Formula & Space group & Case & Theory & Remark & Result \\
\hline
TaMo2SbN2 & P4mm & (110) surface, 8.7 Å film & GGA-PBEsol & - & density of states within about 0.2 eV of the Fermi energy 0.462 states/eV per atom \\
A15 V3Au & Pm-3n & Cd substituting for Au, 1 in 8 & PET-OMat-S (machine-learned potential) & - & substitution energy 1.5 eV \\
SnBiSbTe$_4$ & R3m & 2D sheet, 2-layer-thick film & r²SCAN+rVV10 & doubtful & IP 4.8 eV \\
magnesium metasilicate & - & thin film exposing the (001) face, ca. 7 Å thick, outermost oxygen exchanged for selenium & r²SCAN & - & IP 5.2 eV \\
B2Al3P4As & R3m & neutral P vacancy (site 3 of 4), 40-atom cell, from the pure elements & SevenNet-0 (machine-learned potential) & - & formation enthalpy 2.0 eV \\
hafnium orthosilicate (010) surface & Cmmm & film thickness 6.6 Å & GGA-PBE & - & average nearest-neighbor distance ⟨d$_{NN}$⟩ 1.835 angstrom; distance between the top and bottom atomic planes of the slab 5.897 angstrom; closest atom–atom distance 1.734 angstrom \\
Cu2BrCl & P-4m2 & - & PBE+SOC & - & mean atomic volume 22 Å^3/atom \\
MnFe$_2$Co$_2$ (001) surface & Immm & film thickness 6.1 Å & GGA-PBEsol & doubtful & γ$_{surf}$ 3.0 J/m² \\
Ba$_2$TiSnO$_6$ & Fm-3m & - & r²SCAN & - & mean atomic volume 13 Å^3/atom \\
IGZO & R3m & neutral indium-on-gallium antisite defect, pure-element reservoirs, 28-atom supercell & GGA-PBEsol & - & formation enthalpy 1.4 eV \\
cuprous iodide & P3m1 & 2D sheet, 3-layer-thick film & PBE+D3(BJ) & - & cleavage energy 0.3 J/m² \\
rock salt hafnium mononitride (001) surface & - & film thickness 11.3 Å & WC & - & density of states within about 0.2 eV of the Fermi energy 0.320 states/eV per atom \\
Hf$_2$ZrS$_6$ & C2/m & 2D sheet, 1 layer thick & HSE06@PBE & - & conduction band minimum below the vacuum level 4.8 eV \\
Zr$_2$S$_3$Te & P3m1 & with +3% equibiaxial strain parallel to (0001) in the ordered crystal's frame & PBE+D3(BJ) & - & cell parameter a 3.702 angstrom; c-axis length 12.11 angstrom \\
2H Cu$_3$Al martensite & - & - & GGA-PBE & - & density of states within about 0.4 eV of the Fermi energy 0.317 states/eV per atom; highest zone-center phonon frequency of the computed cell 301.0 cm⁻¹ \\
tin carbide & P6$_3$mc & tin-site vanadium (site 2 of 2), 6.25% V-doped, under +0.8% (0001) epitaxial strain & PBEsol0 & doubtful & calculated largest energy gap near the Fermi level 0.867 eV \\